Task: estimate the PBEsol on HSE06 geometries result for F on O's site next to Ti on Hf's site in HfO2 [Pca21] (charge +2, spin 1/2, on the O site with 3 Hf at a mean 2.10 Å, about C1 symmetry, nucleus: Ti with 6 O at 1.88 to 2.10 Å and 1 F at 2.47 Å, part of the defect, 2.1 Å from the atom with the most spin) (remark: not checked against measurements; the electron may be partly the host's own).
Answer: nuclear quadrupole coupling constant C<sub>Q</sub> of ⁴⁷Ti 44.9 MHz

Task: estimate the CCSD(T)//ωB97X-D3(BJ) result for gaseous ScH(iPr)2 (name: hydridodiisopropylscandium) (remark: not checked against measurements).
Answer: first vertical ionization energy 7.70 eV, first adiabatic ionization energy 7.08 eV, electron affinity (adiabatic, anion rearranged) 0.51 eV and E(neutral) − E(anion) at the rearranged anion geometry 0.89 eV

Q: What does rev-vdW-DF2 give for SiH<sub>2</sub>CH<sub>3</sub>(ads) → SiHCH<sub>3</sub>(ads) + H(ads) on HfSi(210) (Si termination, b < c < a setting) (remark: this method missed its lab check)?
A: The E<sub>a</sub> from the adsorbed reactant is 0.27 eV.

Q: What does PBEsol give for the band of the O-H stretch of hydrogen-bonded OH bonded to Si (the lower in wavenumber of 2 such; one mode per cell) at the reacting site after the step O-SiMe3* + SiH2(NEt2)2 → O-SiH2(NEt2)* + SiMe3(NEt2) (earlier: SiMe3(NMe2) binds at O-H and loses NMe2 as HNMe2) on α-cristobalite SiO2(101) with 4.9 single silanols per nm² (1.6 nm² cell) (remark: not checked against measurements; the product may have lower forms; rough, from few k-points)?
A: The I<sub>IR</sub> per cell (in-plane, x + y) is 1700 km/mol.

Task: estimate the optB88-vdW//rev-vdW-DF2 result for *CH<sub>3</sub>N(CH<sub>3</sub>)CH<sub>2</sub>CH<sub>2</sub>NCH<sub>3</sub> → *CH<sub>3</sub>N(CH<sub>3</sub>)CH<sub>2</sub>CHNCH<sub>3</sub> + *H on Ni<sub>2</sub>Al<sub>3</sub>(10-11) (Al-terminated) (remark: not checked against measurements).
Answer: reaction energy with each species adsorbed separately -0.31 eV

Task: estimate the r2SCAN+rVV10 on rev-vdW-DF2 geometries result for an ordered monolayer of the carboxylic acid C13H23F3O2 (R-COOH → RCOO* + H*, R = 12,12,12-trifluorododecyl, H* on a surface anion) on pristine AlN(10-10) (grafting density 3.24 molecules/nm², 1 per simulation cell) (remark: not checked against measurements).
Answer: grafting energy per molecule from the vapour onto the ungrafted surface (favourable when negative) -5.78 eV

Q: What does PBEsol on HSE06 geometries give for Pt<sub>i</sub> in 4H-carborundum (4H polytype, charge +1, spin 1/2, about C1 symmetry, nucleus: Pt with 3 C at 1.93 to 2.18 Å and 4 Si at 2.14 to 2.53 Å, part of the defect, 1.93 Å from the atom with the most spin)?
A: The net spin within the atom's Voronoi cell is 0.139 electrons.

Q: What does r2SCAN give for an O atom (bonded to 1 In and 2 Ga; 3.46 Å from the defect) at an O vacancy holding two H (charge +2; as one H on metal and a hydroxyl; the missing O was bonded to 3 In and 1 Ga; nearest metals In at 2.0 Å, In at 2.2 Å, Ga at 2.4 Å, In at 2.8 Å and In at 3.8 Å) in amorphous indium-gallium oxide (1:1 In:Ga) (remark: such values missed their lab check; a learned potential made the glass)?
A: The ¹⁷O quadrupole coupling constant (C_Q) is 4.30 MHz and the quadrupole asymmetry parameter η is 0.50.